[PBEsol] RbAgH2Br4 [I222] (remark: doubtful): hole mass (harmonic mean over directions) = 1.703 m_e
[r2SCAN] SrCaZn2Cl8 [I-4] (remark: doubtful): hole mass (harmonic mean over directions) = 1.592 m_e
[r2SCAN+D3(BJ)-ATM+SOC] Cs3K3H4F2 [C2]: hole mass (harmonic mean over directions) = 1.281 m_e
[PBEsol+D3(BJ)] Mg5CdSSe5 [P31m]: hole mass (harmonic mean over directions) = 0.505 m_e, energy of mixing from Cd6SSe5 and Mg6SSe5 in the P31m structure = 2.430 meV/atom
[LDA] LaHI2 [Cmcm]: hole mass (harmonic mean over directions) = 1.665 m_e
[LDA] SrMg2I6 [C2/m]: hole mass (harmonic mean over directions) = 0.772 m_e
[rVV10] AcFBrI [R3m] (remark: doubtful): hole mass (harmonic mean over directions) = 0.903 m_e
[BEEF-vdW] ZnCdHgO3 [C2/m] (remark: doubtful: the gap is so narrow that the bands may be inverted): hole mass (harmonic mean over directions) = 1.067 m_e
[r2SCAN] In3Al2GaSb6 [P31m]: hole mass (harmonic mean over directions) = 0.106 m_e, shear modulus (Hill average) = 26.80 GPa, Young's modulus (Hill average) = 67.93 GPa, energy of mixing from InGaSb2 and InAlSb2 in the P3m1 structure = 1.240 meV/atom, Poisson's ratio (Hill average) = 0.267, Vickers hardness (empirical estimate) = 4.047 GPa
[HSE12s] NaAgTa2N4 [I-4]: hole mass (harmonic mean over directions) = 1.077 m_e, energy of mixing from NaTaN2 and AgTaN2 in the I-42d structure = -1.322 meV/atom
[LDA] GaAlP2 [Cm]: hole mass (harmonic mean over directions) = 0.267 m_e
[rVV10] Hf2ZrS3Se3 [P31m], sheet, 3 layers: hole mass (harmonic mean over directions) = 0.221 m_e
[LDA] ScOCl [Pmmn], sheet, 1 layer (remark: doubtful): hole mass (harmonic mean over directions) = 0.702 m_e
[r2SCAN+D3(BJ)] LuOBr [R-3m], nanosheet, number of layers: 1: hole mass (harmonic mean over directions) = 1.266 m_e
[r2SCAN] Ga2SeSTe [Cc] (remark: doubtful): hole mass (harmonic mean over directions) = 0.541 m_e
[r2SCAN+rVV10] CaMnCl6 [C2], nanosheet, 2 monolayers (remark: doubtful): hole mass (harmonic mean over directions) = 8.261 m_e
[BEEF-vdW] ScSbSe3 [P21/m]: hole mass (harmonic mean over directions) = 0.844 m_e
[LDA] BiSbV2O8 [I-4]: hole mass (harmonic mean over directions) = 1.143 m_e
[v2-sregTM] Sr3SSe2 [Immm]: hole mass (harmonic mean over directions) = 0.498 m_e
[r2SCAN] MgAl2SeS3 [Cm] (remark: doubtful): hole mass (harmonic mean over directions) = 1.151 m_e
[HISS] Zn5S2SeTe2 [I-4m2] (remark: doubtful): hole mass (harmonic mean over directions) = 0.361 m_e
[PBEsol+D3] CaMgSbI [R-3m], nanosheet, number of layers: 1: hole mass (harmonic mean over directions) = 0.296 m_e
[r2SCAN] MgCd4S2Te3 [R3m]: hole mass (harmonic mean over directions) = 0.294 m_e
[PBEsol] CsKNa2Mg4Bi4 [I4mm] (remark: doubtful: the gap is so narrow that the bands may be inverted): hole mass (harmonic mean over directions) = 0.414 m_e
[HISS] RbHgTlCl6 [P312] (remark: doubtful): hole mass (harmonic mean over directions) = 3.671 m_e
[PBEsol] ZnCdGaNO2 [P21]: hole mass (harmonic mean over directions) = 0.999 m_e, energy of mixing from Zn2GaNO2 and Cd2GaNO2 in the Cmc21 structure = 0.597 meV/atom
[r2SCAN] K2Li2ThS4 [C2/m]: hole mass (harmonic mean over directions) = 3.957 m_e
[rVV10] LiCrBr4 [P2/m], nanosheet, 3 monolayers: hole mass (harmonic mean over directions) = 0.965 m_e, largest spin moment on one atom = 2.889 μB
[LDA] TeAsI [P21/m]: hole mass (harmonic mean over directions) = 0.570 m_e
[r2SCAN] Ba5BiSbO2 [Cm] (remark: doubtful): hole mass (harmonic mean over directions) = 1.400 m_e
[MS1] HgZnS2 [Pmn21]: hole mass (harmonic mean over directions) = 0.289 m_e
[r2SCAN] AgIn2SbTe2 [Cmc21] (remark: doubtful: the gap is so narrow that the bands may be inverted): hole mass (harmonic mean over directions) = 1.128 m_e